Computed values

rev-vdW-DF2 gives one iridium atom incorporated on the nickel sublattice of NiAl at 1.4 Å below the aluminum-terminated (100) face (remark: this method missed its lab check on pure metals; the clean slab may be magnetic) an E_sub (Ir from Ir(s), Ni to FM Ni(s)) of -0.54 eV.
hybrid DFT (HSE06) predicts that Al on Si's site next to Ti on Hf's site in HfSiO4 in I41/amd (charge 0, spin 1/2, about Cs symmetry, nucleus: Hf with 8 O at 2.10 to 2.41 Å, 2.41 Å from the atom with the most spin) has an atomic spin population (Voronoi partitioning) of -0.008 electrons and a d-orbital spin population in the atom's PAW sphere of -0.007 electrons.
DD-r²SCAN gives Cl on O's site next to Hf on Al's site in α-Al2O3 in R-3c (in its lowest form at each charge) (remark: the supercell may bias an open shell's anisotropy; not checked against measurements) a gradient of formation energy against tensile biaxial strain, (001) plane, charge +1, p-type limit (E_F at VBM) of -567 meV/%, a dE_f/dε for uniaxial stress ∥ [100] (ε > 0 in tension, q = +1, E_F = E_VBM, min. over orientations) of -228 meV/% and an upper limit over orientations of the formation energy vs. tensile strain slope, uniaxial stress along [100], charge +1, Fermi energy at the valence band edge of -179 meV/%.
DFT-PBEsol predicts that boron interfacial diffusion at the coincidence-lattice interface of Ru(0001) against Ti-terminated TiN(111) (near-coincidence 16:13 cell, rotated through 13.9°, TiN layer under 0.3% and 0.3% in-plane strain) (remark: the same calculation in r2SCAN missed its lab check; an idealized interface) has an interstitial B migration energy along [2-1-10] of 2.07 eV and an interstitial B migration energy along [01-10] of 2.07 eV.
PBEsol on HSE06 geometries gives aluminum-site silicon neighboring aluminum-site scandium (SiAl–ScAl) in AlN (charge 0, spin 1/2, about C1 symmetry, nucleus: Sc with 4 N at 2.05 to 2.13 Å, part of the defect and with the most spin) an atomic spin population (Voronoi partitioning) of 0.284 electrons.
DFT-PBEsol predicts that Ge diffusing along the Cu(111)/TiN(111) CSL interface (Ti termination) (near-coincidence 4:3 cell, rotated through 30°, TiN layer under -2.4% and -2.4% in-plane strain) (remark: the same calculation in r2SCAN missed its lab check; an idealized interface; may depend on the cell's width) has an activation energy in the easiest direction minus the bulk value of -0.34 eV and a ΔQ + E_seg for the direction of lowest activation energy, with ΔQ = Q_gb − Q_bulk of -0.89 eV.
harmonic transition-state theory on RPBE//rev-vdW-DF2 gives the reaction Hf(NH3)F3* → Hf(NH2)F3* + H* on Hf/N-terminated HfN(100) (remark: the barrier may be too low, as DFT didn't follow the whole path) a log10 of the forward rate coefficient in s⁻¹ at 200 °C of 12.0, a log10 of the forward rate coefficient in s⁻¹ at 300 °C of 12.0, a log10 of the forward rate coefficient in s⁻¹ at 400 °C of 12.1 and a log10 of the reverse rate constant in s⁻¹ at 300 °C, per site at unit coverages of 0.3.
r²SCAN-D4//ωB97X-D3(BJ) predicts that the gas-phase conversion of NiCl2 to NiClI via protonolysis by HI with release of HCl (remark: the same calculation in ωB97M-V missed its lab check on transition metals' reaction enthalpies) has a heat of reaction ΔH at 298 K of -22.3 kJ/mol.